First-principles data

Crystal & Symmetry & Case & Method & Remark & CQ(⁷⁵As) [MHz] & Voronoi spin population of the atom [electrons] \\
\hline
zinc-blende GaAs & F-43m & C on As's site next to a vacancy of As, charge -1, spin 1/2, about C1 symmetry, nucleus: As with 4 Ga at 2.44 to 2.49 Å, 2.49 Å from the atom with the most spin & DD-PBE0 on HSE06 geometries & this charge is never the stable one & 25.3 & 0.056 \\